{"formula": "the gas-phase reaction SiH3(NMe2) → SiH4 + MeN=CH2", "xc": "ωB97M-V//PBE0-D3(BJ)", "remark": "not checked against measurements", "reaction enthalpy at 298 K [kJ/mol]": 136.7, "Gibbs energy of reaction at 298 K and 1 bar [kJ/mol]": 96, "Gibbs energy of reaction at 500 K and 1 bar [kJ/mol]": 67, "Gibbs energy of reaction at 700 K and 1 bar [kJ/mol]": 40}
{"formula": "Mo(110) (clean surface)", "case": "Si atom (in SiH3; bonded to 3 H, and to 3 Mo of the surface) of the adsorbed product of the step SiH3(NiPr2) → SiH3* + NiPr2*, surface coverage 0.89 nm⁻²", "xc": "PBEsol ΔSCF on r²SCAN+rVV10 geometries", "remark": "its lab check passed, but had no case like this; the product may have lower forms", "core-level Si 2p3/2 binding energy (from the Fermi level, calibrated to one measured line) [eV]": 99.80}